DFT results

| formula | space group | system | theory | remark | result | experimental value |
|---|---|---|---|---|---|---|
| SrNi2Ge2 | I4/mmm | - | r²SCAN | - | calculated band-gap energy 0.0 eV | band gap = 0 eV (ThCr2Si2 type, a metal, no gap) |
| Sc2(CN2)3 (scandium carbodiimide) | No. 167 | interstitial aluminum | r²SCAN | with one Sc atom pushed out of its site, may include the filling of a band, with the framework broken | Al binding energy (one added atom) -1.57 eV | - |